We ran PBE on SbAsO$_3$ [P2$_1$3, cubic] and found that its density is 3.20 g/cm³, its energy above competing phases is 47 meV/atom and its cohesive energy is 4.21 eV/atom. We ran r2SCAN on Ca$_2$CrO$_3$ [Immm, orthorhombic] and found that its density is 3.92 g/cm³ and its cohesive energy is 5.48 eV/atom. We ran r²SCAN+U on Mo2O5 [C2/c] and found that its density is 4.21 g/cm³, its energy above competing phases is 43 meV/atom and its states at Fermi level is 0.04 per eV per atom. We ran r2SCAN on Rb$_2$VO$_2$(AsO$_4$) [P2$_1$, monoclinic] and found that its density is 3.32 g/cm³ and its cohesive energy is 4.70 eV/atom. We ran r2SCAN on Na$_2$La$_4$Cd$_2$O$_9$ [R-3m, rhombohedral] and found that its density is 6.02 g/cm³, its energy above competing phases is 83 meV/atom and its cohesive energy is 5.34 eV/atom. We ran r²SCAN+U on Lu$_2$NiMnO$_6$ [R3, rhombohedral] and found that its density is 8.47 g/cm³ and its energy above competing phases is 67 meV/atom. We ran PBE on CsCuZnTe$_2$ [I-4m2, tetragonal] and found that its density is 5.57 g/cm³ and its cohesive energy is 2.58 eV/atom. We ran r2SCAN on Mg$_2$AlB$_2$ [R-3m, rhombohedral] and found that its density is 2.41 g/cm³, its cohesive energy is 3.96 eV/atom and its states at Fermi level is 0.25 per eV per atom. We ran r²SCAN+rVV10 on Mg$_2$ZnP$_2$ [P2/m, monoclinic] and found that its density is 3.22 g/cm³, its energy above competing phases is 19 meV/atom and its cohesive energy is 3.11 eV/atom. When RbLiMnO$_2$ [Amm2, orthorhombic] is calculated with PBEsol, the density is 4.09 g/cm³. When LuCo$_2$P$_2$ [I4/mmm, tetragonal] is calculated with r2SCAN, the density is 8.92 g/cm³, the cohesive energy is 5.11 eV/atom and the states at Fermi level is 0.37 per eV per atom. We ran r²SCAN+rVV10 on AgC4N3 [Ima2] and found that its density is 2.77 g/cm³, its energy above competing phases is 525 meV/atom and its cohesive energy is 5.54 eV/atom.